Calculated properties

With SevenNet-0 (machine-learned potential), we obtain for VMnNi6 (Pmm2) a Voigt–Reuss–Hill shear modulus of 65.08 GPa and a polycrystalline Young's modulus (Hill) of 174.9 GPa. With DFT-PBEsol, we obtain for Ruddlesden–Popper Ba3Zr2O7 (shear strain of +1.5% between the [110] and [001] directions) a mean distance to the closest neighbouring atom of 2.256 Å, a smallest first-neighbour distance of oxygen of 2.087 Å and a longest O bond length in the first coordination shell of 2.119 Å. Calculations on Co3Pt2 (C2/m, No. 12) (lattice parameters set to Co3Ni2 values) with DFT-PBEsol yield a net magnetization of 0.90 μB/atom. With DFT-r2SCAN, we obtain for ordered Zn0.5Cd0.5Ga0.5In1.5O4 (R3m, No. 160) a volume per atom of 12.7 Å3/atom. With DFT-r2SCAN, we obtain for K6Si2O7 (P2_1/c, No. 14) ([010] axis strained uniaxially by +2.4%) an electron effective mass of 0.48 m0. Calculations on TiP-type ZrAs (P6_3/mmc, No. 194) with DFT-PBEsol yield an elastic stiffness constant C33 of 216.6 GPa, an elastic stiffness constant C44 of 120.5 GPa, a polycrystalline Poisson's ratio ν (Hill average) of 0.271, a v_L (polycrystal) of 5.680 km s⁻¹, an isotropic aggregate V_S of 3.185 km s⁻¹ and a Debye temperature Θ_D from the average sound velocity of 389.3 K. As measured, CoGa (Pm-3m) has a formation enthalpy of -71 kJ/mol, or -0.37 eV/atom (B2). Calculations on B2 CoGa with DFT-PBE yield an enthalpy of formation of -0.27 eV per atom. Calculations on MnZnO2 (P1, No. 1) with DFT-HSE06 yield a net magnetization of 0.00 μB/atom. Calculations on In4GaAl2P7 (R3m, No. 160) (at 0.5 GPa) with DFT-PBEsol yield a volume per atom of 23.0 Å3/atom. Calculations on ordered Hf0.5Zr0.5Mo0.5W0.5O4 (P2, No. 3) with DFT (LDA) yield a net magnetization of 0.22 μB/atom. With WC, we obtain for HfZr2NbO8 (Pmm2) (+3% uniaxial strain along [100]) (remark: doubtful) a density of states within about 0.4 eV of the Fermi energy of 0.257 states/eV per atom. Calculations on a sheet of Ga2SeS with revTPSS (remark: doubtful) yield an E_vac − E_CBM of 3.79 eV.